Simulation summary

r²SCAN+rVV10 predicts that AlCoHfIr (space group I-4m2) has a total magnetic moment per atom of 0.2 μB per atom.